Formula & Case & Method & Mean net Bader charge of Hf [e] & Mean net Bader charge of Zr [e] & Mean net Bader charge of O [e] \\
\hline
orthorhombic antipolar polymorph of Hf$_{0.5}$Zr$_{0.5}$O$_2$ with Pbca symmetry & on a (111) polar-phase template at +2% epitaxial strain, in its own energetically favored orientation, one Hf$_{16}$Zr$_{16}$O$_{64}$ quasirandom configuration & r2SCAN+rVV10 & 2.73 & 2.69 & -1.36 \\